Calculated properties

Compound  Space group  System  Method  Remark  Result
4H-SiC  -  B_i, net spin 0 μB at charge +3 and 1 μB at charge +2, in a metastable form at charge +3  HISS  such barriers missed their lab check, and real ones can be far lower  Marcus capture barrier (electron capture at charge +3) 1.88 eV; classical capture barrier from the configuration-coordinate curves (hole capture at charge +2) 0.09 eV; Marcus capture barrier (hole capture at charge +2) 0.10 eV
c-Si  -  Vac_Si–Vac_Si complex, net spin 0 μB at charge 0 and 1 μB at charge -1  HISS  may be a broken-symmetry spin state; the spin is unsure; the carrier changes its orbital on the way; such barriers missed their lab check, and real ones can be far lower  Marcus capture barrier (hole capture at charge -1) 0.63 eV
α-quartz SiO2  P3221  Sb on Si's site, net spin 0 μB at charge +1 and 1 μB at charge 0  r²SCAN  other motions may carry the capture; one vibration describes it poorly; such barriers missed their lab check, and real ones can be far lower  Marcus capture barrier (electron capture at charge +1) 0.66 eV
monoclinic HfO2  P21/c, #14  Ta_i, net spin 0 μB at charge +5 and 1 μB at charge +4  DD-r2SCAN  the same atoms are lower as another defect; an unsure charge correction; such barriers missed their lab check, and real ones can be far lower  Marcus capture barrier (electron capture at charge +5) 2.30 eV
alpha-GaN  -  Au_i, net spin 0 μB at charge +1 and 1 μB at charge 0, in a metastable form at charge +1  HISS  from an extrapolated curve; such barriers missed their lab check, and real ones can be far lower  Marcus capture barrier (electron capture at charge +1) 0.05 eV; Marcus capture barrier (hole capture at charge 0) 1.12 eV
beta-Si3N4  P63/m, #176  Vac_N, on the N site with 3 Si neighbours at a mean 1.73 Å, net spin 0 μB at charge +1 and 1 μB at charge 0  DD-r2SCAN  the carrier changes its orbital on the way; such barriers missed their lab check, and real ones can be far lower  Marcus capture barrier (electron capture at charge +1) 1.36 eV; classical capture barrier from the configuration-coordinate curves (hole capture at charge 0) 2.29 eV; Marcus capture barrier (hole capture at charge 0) 1.13 eV
beta-Ga2O3  C2/m, #12  C_i, net spin 0 μB at charge +4 and 1 μB at charge +3  DD-r2SCAN  one charge is never the lowest (negative U); the host also self-traps holes; from an extrapolated curve; such barriers missed their lab check, and real ones can be far lower  Marcus capture barrier (hole capture at charge +3) 0.15 eV